DFT results

When a $\mathrm{I_{i}}$ center in cubic tungsten (W) (space group Pm$\bar{3}$n, cubic) (under 1 bar of I2, if no compound forms) is calculated with r2SCAN+rVV10 on rescaled r2SCAN geometries (remark: not checked against measurements; the small cell strains the interstitial, raising its energy), the base-10 logarithm of the solid solubility of iodine at 100 °C in atoms per matrix atom is -166.6, the base-10 logarithm of the solid solubility of iodine at 400 °C in atoms per matrix atom is -94.5 and the base-10 logarithm of the solid solubility of iodine at 800 °C in atoms per matrix atom is -61.0.
When a $\mathrm{I_{i}}$ center in cubic trinickel silicide (Ni$_3$Si) (space group Pm$\bar{3}$m, cubic) (I takes a site of Si and pushes that atom out, under 1 bar of I2, if no compound forms) is calculated with RPBE on rescaled r2SCAN geometries (remark: not checked against measurements; the lowest interstitial has a host atom off its site, which may take a high barrier to reach; the whole cell distorts with the interstitial, so it may depend much on the cell's size; the small cell strains the interstitial, raising its energy), the base-10 logarithm of the solid solubility of iodine at 100 °C in atoms per matrix atom is -101.3, the base-10 logarithm of the solid solubility of iodine at 400 °C in atoms per matrix atom is -57.8 and the base-10 logarithm of the solid solubility of iodine at 800 °C in atoms per matrix atom is -37.5.